Computed values

According to PBE0-D3(BJ)//ωB97X-D3(BJ), the dissociative attachment process e + NCO → O + CN⁻ in the gas phase (parent molecule: the neutral radical of the isocyanato ligand) (remark: not checked against measurements) has a thermodynamic energy threshold E_thr at 0 K of 2.29 eV.
According to r²SCAN-D4//ωB97X-D3(BJ), the gas-phase dissociative electron attachment e⁻ + InFCl2 → InCl2 + F⁻ (remark: not checked against measurements) has a thermodynamic energy threshold E_thr at 0 K of 1.12 eV.
According to CCSD(T)//ωB97X-D3(BJ), the ionizing collision of an electron with a free SnBr2I molecule producing SnBr2 + I⁺ + 2e (remark: not checked against measurements) has a thermodynamic energy threshold E_thr at 0 K of 11.04 eV.
At the ωB97M-V//ωB97X-D3(BJ) level, the gas-phase dissociative electron attachment e⁻ + tBuNH2 → tBu + NH2⁻ (parent molecule: tert-butylamine) (remark: not checked against measurements) shows a thermodynamic energy threshold E_thr at 0 K of 2.92 eV.
At the r²SCAN-D4//ωB97X-D3(BJ) level, the gas-phase DEA reaction PdOCl + e⁻ → PdCl + O⁻ (remark: not checked against measurements) shows a thermodynamic energy threshold E_thr at 0 K of 1.76 eV.
According to r²SCAN-D4//ωB97X-D3(BJ), the gas-phase dissociative electron attachment e⁻ + AlH(NHMe) → AlH + NHMe⁻ (remark: not checked against measurements) has a thermodynamic energy threshold E_thr at 0 K of 2.65 eV.
According to ωB97M-V//ωB97X-D3(BJ), the process PI(g) + e⁻ → P⁺(g) + I(g) + 2e⁻ (remark: not checked against measurements) has a thermodynamic energy threshold E_thr at 0 K of 12.38 eV.
At the r²SCAN-D4//ωB97X-D3(BJ) level, the gas-phase dissociative ionization e⁻ + Rh(CO)(CNMe) → Rh(CNMe) + CO⁺ + 2 e⁻ (CNMe: methyl isocyanide) (remark: not checked against measurements) shows a thermodynamic energy threshold E_thr at 0 K of 15.90 eV.